{"compound": "ordered Ge0.25Si0.75", "space_group": "P-6m2, hexagonal", "method": "PBEsol", "Debye temperature from elastic constants [K]": 517.8}
{"compound": "XeBr2", "space_group": "I4/mmm, tetragonal", "method": "HSE06+D3", "calculated smallest valence-to-conduction band gap at the same k-point [eV]": 3.527}
{"compound": "Fe2InB2", "space_group": "Cmmm, orthorhombic", "method": "HSE06", "remark": "not the ground state; without LO-TO splitting", "highest Γ-point phonon frequency [cm^-1]": 862}
{"compound": "W2InGaO8", "space_group": "Imm2, orthorhombic", "method": "r²SCAN", "remark": "without LO-TO splitting", "highest Γ-point phonon frequency [cm^-1]": 771}
{"compound": "LiFe2IO6", "space_group": "R3, rhombohedral", "method": "r²SCAN", "calculated energy gap [eV]": 1.62}
{"compound": "Rb2Cs2Zn4AsP3", "space_group": "Cm, monoclinic", "method": "HSE06", "D_calc [g/cm^3]": 4.240, "average nearest-neighbor distance ⟨d_NN⟩ [Å]": 2.824, "cell length a [Å]": 23.76, "unit cell dimension b [Å]": 4.159, "c [Å]": 7.206, "β angle of the conventional unit cell [degrees]": 107.7}
{"compound": "Mo4WRu3", "space_group": "I4/mmm, tetragonal", "system": "same cell size and shape as Ta4WRu3", "method": "SCAN", "calculated energy gap [eV]": 0.00}
{"compound": "AgCd2AlSe4", "space_group": "I-42m, tetragonal", "method": "PET-MAD-S 1.6 (machine-learned potential)", "wavenumber of the lowest-lying optical phonon at the Brillouin zone centre (negative if imaginary) [cm^-1]": 35.21}